First-principles data

CdPt₆Rh₃Zn₂ (space group C2/m)
functional: r2SCAN
theoretical bandgap energy: 0.00 eV

YInNb2O8 (space group P2)
functional: r2SCAN
average bond length from In to its 6 closest atoms: 2.195 Å
average bond length from Y to its 6 closest atoms: 2.277 Å